Q: What does DFT (r2SCAN) give for the (11-20) surface of Cd2SeTe [P3m1] (6.7 Å film)?
A: The ionisation energy is 5.85 eV.